When Fe on Si's site in 4H-SiC (P63mc) (4H polytype, hexagonal (h) Si site, neutral, 1e20 defects/cm³) is calculated with PBEsol (partly with r2SCAN force constants) + T-matrix and Boltzmann transport (remark: the same calculation in r2SCAN missed its lab check; from a small supercell, whose images affect the defect strongly), the 300 K lattice thermal conductivity k_⊥c is 245 W/mK and the lattice thermal conductivity along the c axis at 300 K is 220 W/mK.